Q: What does r2SCAN molecular dynamics give for one impact of a neutral 50 eV Ar atom on NH2/NH-terminated amorphous Si3N4 after structural rearrangement (normal impact, in-plane distance from the aim point 1.12 Å for N (depth 4.2 Å) and 0.41 Å for Si (depth 5.2 Å), sample at 0 K, depths referenced to the topmost host atom, negative outward) (remark: one trajectory, not a mean; a learned potential made the glass)?
A: The projectile kinetic energy at 0.8 fs is 50.01 eV, the projectile kinetic energy at 5 fs is 49.95 eV, the projectile kinetic energy at 9.2 fs is 49.74 eV, the projectile kinetic energy at 13.4 fs is 49.39 eV, the projectile kinetic energy at 17.6 fs is 49.00 eV and the projectile kinetic energy at 21.9 fs is 47.65 eV.

Q: What does r2SCAN molecular dynamics give for one impact of a neutral 50 eV Ar atom on amorphous SiO2 surface with a free OH density of 1.4 nm⁻² (incident at 75° from the normal, on a line that passes 1.57 Å from O 0.6 Å below the top and 1.87 Å from O 0.4 Å below the top, slab at 0 K, depths below the host's highest atom, negative above it) (remark: one trajectory, not a mean; a learned potential made the glass)?
A: The projectile kinetic energy at 23.7 fs is 43.17 eV, the projectile kinetic energy at 26.4 fs is 41.78 eV, the projectile kinetic energy at 40.4 fs is 38.74 eV, the projectile kinetic energy at 54.6 fs is 39.53 eV, the projectile kinetic energy at 64 fs is 39.43 eV and the projectile kinetic energy at 78.1 fs is 39.79 eV.

Task: estimate the r2SCAN molecular dynamics result for one impact of a neutral 4 eV Xe atom on clean Pt(111) (incidence angle 45° from the surface normal, impact parameters 1.61 and 1.20 Å to two top-layer Pt atoms, slab at 0 K, depth measured from the topmost host atom, positive inward) (remark: one trajectory, not a mean).
Answer: projectile kinetic energy at 1.3 fs 4.06 eV, projectile kinetic energy at 27.2 fs 4.10 eV, projectile kinetic energy at 53.6 fs 4.12 eV, projectile kinetic energy at 80.1 fs 4.05 eV, projectile kinetic energy at 107.2 fs 3.53 eV and projectile kinetic energy at 130.8 fs 2.62 eV

Q: What does r2SCAN molecular dynamics give for one impact of a neutral 42 eV Ar atom on graphite(0001) (incident along the normal, on a line that passes 0.70 Å from C at the top and 0.72 Å from C at the top, slab at 0 K, depths below the host's highest atom, negative above it) (remark: one trajectory, not a mean)?
A: The projectile kinetic energy at 63.3 fs is 0.30 eV, the projectile kinetic energy at 84.9 fs is 4.40 eV, the projectile kinetic energy at 97.4 fs is 6.26 eV, the projectile kinetic energy at 108.5 fs is 6.71 eV, the projectile kinetic energy at 119.3 fs is 6.87 eV and the projectile kinetic energy at 130.5 fs is 6.89 eV.

Task: estimate the r2SCAN molecular dynamics result for one impact of a neutral 15 eV Ar atom on bare monoclinic HfO2(-111) (incident along the normal, aimed at a point 0.1 Å from the highest atom, which is O, on a line that passes 0.10 Å from O at the top and 1.82 Å from Hf 0.9 Å below the top, slab at 0 K, depths below the host's highest atom, negative above it) (remark: one trajectory, not a mean).
Answer: projectile kinetic energy at 1.3 fs 15.01 eV, projectile kinetic energy at 8.9 fs 14.85 eV, projectile kinetic energy at 16.7 fs 13.25 eV, projectile kinetic energy at 25.8 fs 5.69 eV, projectile kinetic energy at 28.1 fs 3.84 eV and projectile kinetic energy at 66.8 fs 0.80 eV

Task: estimate the r2SCAN molecular dynamics result for one impact of a neutral 50 eV Ar atom on dimerized Si(100) (2×1) with a single Cl chemisorbed on every dimer atom (incident along the normal, on a line that passes 0.51 Å from Cl 1.9 Å above the top and 0.27 Å from Si at the top, slab at 0 K, depths below the host's highest atom, negative above it) (remark: one trajectory, not a mean).
Answer: projectile kinetic energy at 37.6 fs 8.33 eV, projectile kinetic energy at 62.5 fs 4.35 eV, projectile kinetic energy at 142.2 fs 1.39 eV, projectile kinetic energy at 208.2 fs 1.96 eV and projectile kinetic energy at 250.2 fs 2.03 eV

Task: estimate the r2SCAN molecular dynamics result for one impact of a neutral 50 eV Ar atom on clean W(110) (incidence along the surface normal, impact parameter 0.87 Å with respect to first-layer W and 0.84 Å with respect to W at 2.1 Å depth, surface temperature 0 K, depth counted downward from the top host atom) (remark: one trajectory, not a mean).
Answer: projectile kinetic energy at 0.8 fs 50.02 eV, projectile kinetic energy at 5 fs 49.98 eV, projectile kinetic energy at 9.2 fs 49.75 eV, projectile kinetic energy at 13.4 fs 48.67 eV, projectile kinetic energy at 17.7 fs 41.72 eV and projectile kinetic energy at 22.9 fs 17.08 eV

Task: estimate the r2SCAN molecular dynamics result for one impact of a neutral 75 eV Ar atom on one-layer-thick 2D MoS2 (normally incident on a substrate at 0 K, aimed 0.1 Å off the center of the widest hollow among the outermost atoms, along a line 1.73 and 1.87 Å from two top-layer sulfur atoms, depths from the outermost substrate atom, negative on the vacuum side) (remark: one trajectory, not a mean).
Answer: projectile kinetic energy at 0.7 fs 75.02 eV, projectile kinetic energy at 4.1 fs 74.86 eV, projectile kinetic energy at 7.5 fs 73.80 eV, projectile kinetic energy at 11 fs 69.88 eV, projectile kinetic energy at 14.6 fs 61.37 eV and projectile kinetic energy at 18.5 fs 53.13 eV

Task: estimate the r2SCAN molecular dynamics result for one impact of a neutral 25 eV Cl atom on bare Mo(110) (incident along the normal, on a line that passes 0.87 Å from Mo at the top and 0.84 Å from Mo 2.1 Å below the top, slab at 0 K, depths below the host's highest atom, negative above it) (remark: one trajectory, not a mean).
Answer: projectile kinetic energy at 0.7 fs 27.13 eV, projectile kinetic energy at 5.9 fs 28.18 eV, projectile kinetic energy at 10.9 fs 28.81 eV, projectile kinetic energy at 16.1 fs 23.45 eV, projectile kinetic energy at 20.6 fs 10.80 eV and projectile kinetic energy at 24.3 fs 11.13 eV

Q: What does r2SCAN molecular dynamics give for one impact of a neutral 25 eV H atom on bare Cu(111) (incident along the normal, on a line that passes 0.71 Å from Cu at the top and 1.90 Å from Cu at the top, slab at 0 K, depths below the host's highest atom, negative above it) (remark: the total energy wasn't well conserved; one trajectory, not a mean; leaves out the loss to the electrons, which may be larger)?
A: The projectile kinetic energy at 0.1 fs is 25.09 eV, the projectile kinetic energy at 1 fs is 26.05 eV, the projectile kinetic energy at 1.9 fs is 27.10 eV, the projectile kinetic energy at 2.8 fs is 25.29 eV, the projectile kinetic energy at 3.8 fs is 18.40 eV and the projectile kinetic energy at 4.8 fs is 25.46 eV.

Q: What does r2SCAN molecular dynamics give for one impact of a neutral 15 eV Ar atom on clean Ru(0001) (at normal incidence, aiming point 0.1 Å from the highest Ru atom, line of incidence 0.10 Å from surface Ru and 1.48 Å from Ru at a depth of 2.0 Å, substrate at 0 K, depths relative to the highest substrate atom, positive into the substrate) (remark: one trajectory, not a mean)?
A: The projectile kinetic energy at 1.3 fs is 15.02 eV, the projectile kinetic energy at 8.9 fs is 14.99 eV, the projectile kinetic energy at 16.6 fs is 14.88 eV, the projectile kinetic energy at 24.3 fs is 13.89 eV, the projectile kinetic energy at 34.9 fs is 1.11 eV and the projectile kinetic energy at 54.8 fs is 4.20 eV.